Computed values

Within ωB97M-V/C-PCM//B3LYP-D4, hydrolysis of the Al–N bond in the AlN cluster model AlF2(H2O)-NHAl(OH)2(H2O) by H2O in aqueous solution (model with 3 extra explicit waters, bond hydrolysis in pure water) (remark: this method missed its lab check; the change with temperature is unreliable; the metal has fewer neighbors than in many solids, so may react far more easily than its film; the metal may hold too few waters; ωB97M-V's barriers on metals are below measured ones; forms with a further bridge, which can be much lower, were left out) is found to have a per-bond log10 TST rate (rate in s⁻¹) in water alone at T = 80 °C of 4.8 and a per-bond log10 TST rate (rate in s⁻¹) in water alone at T = 160 °C of 6.3.
isolated Au_ad on Ru(0001) (biaxial tension, ε = 3%) was studied in transition-state theory on RPBE with r²SCAN+rVV10's prefactor (remark: not checked against measurements; only a scale, as the barrier is under 3 kT), where its Γ_hop per path in the easiest direction at 250 °C equals 1.3e+11 s⁻¹ and its Γ_hop per path in the easiest direction at 400 °C equals 2.1e+11 s⁻¹.
the product complex of the gas-phase ligand exchange NbCl5 + In(CH3)3 → Nb(CH3)Cl4 + In(CH3)2Cl (singlet) was studied in ωB97M-V//ωB97X-D3(BJ) (remark: not checked against measurements), where its enthalpy at 298 K with respect to the infinitely separated reactants equals -124.1 kJ mol⁻¹.
The etch step (*Ge)GeHCl2 + HF(g) + H2O(g) → *GeH + GeHCl2F(g) + H2O(g) (HF breaking the last Ge-Ge back bond, with H2O as the proton's relay) on (111) surface of germanium with every outermost atom terminated by a single hydrogen atom (simulation cell of 1.25 nm²) was studied in RPBE//r²SCAN+rVV10 (remark: not checked against measurements), where its total adsorption energy of the two co-adsorbed reactants (negative for exothermic adsorption) equals -0.38 eV, its energy of the separated products relative to the separated reactants equals -0.19 eV, its ΔE (separated reactants → adsorbed products) equals 0.03 eV and its ΔE_des for removal of both gas-phase products equals -0.22 eV.
Within r²SCAN+rVV10, a 2-atom Pt cluster on monolayer MoTe2 (lowest heaped or upright form) is found to have a shortest intracluster Pt–Pt distance of 2.37 Å, a distance to the nearest surface Te atom of 2.58 Å, a Bader charge transfer from the cluster to the support (positive when the cluster loses electrons) of -0.58 e, a total Hirshfeld spin moment of the cluster of 1.6 Bohr magnetons and a cluster–support adhesion energy, E_adh (gas-phase cluster fixed in the adsorbed geometry as reference, positive for binding) of 2.70 eV.
Sn on Se's site in orthorhombic Sb2Se3 (space group Pnma) (on the 4c site with 3 Sb neighbours at a mean 2.87 Å) was studied in r²SCAN+rVV10 with HSE06 band edges (remark: a lower state may be missing), where its transition level ε(0/2-) measured from the VBM equals 1.11 eV and its transition level ε(0/2-) measured down from the CBM equals 0.30 eV.
Zn solute at the Σ9(114)[1-10] STGB in fcc Ir (solute concentration at the boundary of 1 atom/1.25 nm²) was studied in PBEsol (remark: the same calculation in r2SCAN missed its lab check), where its E_seg,min (from a bulk Ir substitutional site, negative if bound) equals -0.53 eV.
Within optB86b-vdW on r²SCAN geometries, Mg solute in cubic N1 Zr1 (space group Fm-3m) (rich limits from the elemental reference phases or the onset of spontaneous vacancy formation, neglecting secondary compound phases) (remark: the same calculation in r2SCAN missed its lab check) is found to have an equilibrium Ea for Zr-vacancy-assisted diffusion from the ground-state site, Zr-rich of 6.95 eV and an activation energy for Zr-vacancy-mediated diffusion at equilibrium under N-rich conditions, referenced to the most stable site of 4.13 eV.
Within HSE06, a vacant hafnium site (Va(Hf)) in ordered Hf0.5Zr0.5O2 (space group Pc) (overall spin moment 1 μB when the defect charge is -3, 0 μB when it is -4) (remark: one charge is never the lowest (negative U); the carrier changes its orbital on the way; such barriers missed their lab check, and real ones can be far lower) is found to have a classical electron capture barrier at charge -3 from the configuration coordinate diagram of 0.79 eV and a Marcus barrier for conduction-band electron capture by the -3 charge state of 0.91 eV.
Within DLPNO-CCSD(T)/CBS//B3LYP-D4 plus ωB97M-V/SMD solvation, the aqueous cleavage of the Ga-As bond of Ga(OH)2(H2O)-AsH2 (a cluster model of GaAs) by HF (1 further explicit water, etchant at 1 mol/L, a path on which the metal first binds the new group) (remark: this method missed its lab check; includes the metal's uptake of water; the metal may hold too few waters) is found to have a complexation free energy at 25 °C (reactant complex minus separated reactants) of 7.0 kJ mol⁻¹, a relative Gibbs free energy of TS1 (Ga-F bond forming and 2 H transfers, 25 °C, separated reactants set to zero) of 43.9 kJ mol⁻¹, a Gibbs free energy of the first intermediate (bond intact, new non-water ligand on the metal) relative to the separated reactants at 25 °C of -16.8 kJ mol⁻¹, a relative Gibbs energy of TS2 (3 H transfers, 25 °C, separated reactants = 0) of 65.3 kJ mol⁻¹, a ΔG(IM2) relative to isolated reactants (bond unbroken, new metal-bound group other than H₂O, T = 25 °C) of 16.6 kJ mol⁻¹ and a Gibbs free energy of the product complex relative to the separated reactants at 25 °C of 0.0 kJ mol⁻¹.
Within r²SCAN, Cu substituting for Ni at the coincidence interface of NiAl(110) with Si-terminated 3C-SiC(111) (one solute atom per 1.16 nm², matched at 10:14 surface cells, rotated by 10.9°, SiC strained by 1.4% and -0.6%) (remark: not checked against measurements; an idealized interface, with no sites tried inside the SiC; includes a transfer of charge that parted faces wouldn't have) is found to have an E_seg at the SiC fracture surface vs. a bulk NiAl substitutional site (negative = bound) of 0.78 eV.
The recoil ejection of SiF(OH) from the surface of SiO2(0001) (α-quartz) with 9.7 geminal silanols/nm², post-modified with 0.7 HF/nm² (18.82 eV recoil of SiF(OH) as a whole along the outward surface normal, 2 Si-O bonds to the surface, Si 3.17 Å below the highest atom, 1.44 nm² cell, 0 K, single trajectory, departing fragment = kicked atoms plus any ligands still attached, minus any atoms that broke away) was studied in r²SCAN molecular dynamics (remark: may be off, as the trajectory didn't conserve energy well), where its greatest force pulling the departing fragment back equals 9.99 eV/Å and its rise of the departing fragment at the maximum attractive force equals 1.01 Å.